Within r2SCAN (VASP), H interstitial at the (111) coherent twin boundary in cubic indium phosphide (InP) (No. 216) (rotational twin, charge state +1) (remark: a relaxation didn't converge) is found to have a Bader charge of H (on the lowest site in the fault) of -0.5 e, a shortest H-P distance (on the lowest site in the fault) of 1.421 Å, a Bader charge of H (far from the fault) of -0.5 e and a shortest H-P distance (far from the fault) of 1.419 Å.
one H trapped in an O vacancy in amorphous InGaZnO4 (defect charge 0, H bridging two Zn at 1.66 and 1.81 Å, H to nearest O 2.27 Å) was studied in r2SCAN (remark: a learned potential made the glass), where its Bader charge of H equals -0.45 e.